Computed values

MgZrPdGa in No. 216 by DFT (r2SCAN) -> density of states N(E) averaged over approximately EF ± 0.2 eV 0.383 states/eV per atom, mean magnitude of the group velocity on the Fermi surface 5.930 10⁵ m/s, directionally averaged bare plasma frequency 4.889 eV, orientation-averaged ρλ product 13.92 10⁻¹⁶ Ω m²